With r2SCAN, we obtain for a single N atom inserted into amorphous WN (in one cell, at the highest saddle of the easiest endless path, with nearby atoms W 1.95, W 2.01, W 2.08, N 2.16, W 2.26 Å away) (remark: a learned potential made the glass) an imaginary vibrational frequency of N in the fixed host (lowest of three modes) of 194 cm⁻¹, a median of the three nitrogen vibration frequencies in the frozen-host approximation of 664 cm⁻¹ and a highest of the three normal-mode frequencies of nitrogen in a rigid host of 814 cm⁻¹.